ordered Al0.5InGa0.5O3 (R3); WC (remark: doubtful: it includes the strain energy of another functional's geometry); ΔH_mix relative to In3GaO6 (R3) and Al3GaO6 (R3) 47.34 meV/atom
Al2InGaO6 (R3); PBE (remark: doubtful: it includes the strain energy of another functional's geometry); ΔH_mix relative to In3GaO6 (R3) and Al3GaO6 (R3) 34.45 meV/atom